Simulation summary

| Crystal | Space group | Functional | Remark | c44 [GPa] | VRH Poisson's ratio | Longitudinal wave velocity of the polycrystalline aggregate [km s⁻¹] | Shear sound speed (polycrystalline) [km s⁻¹] | θ_D from the mean sound velocity [K] |
|---|---|---|---|---|---|---|---|---|
| tetragonal Ni3Co3Pt2 | P4mm | EAM (force field) | - | 93.92 | 0.362 | 4.613 | 2.144 | 317.1 |
| rhombohedral ZnHgSeTe | R3m | DFT-LDA | doubtful | 16.85 | 0.358 | 3.262 | 1.535 | 170.1 |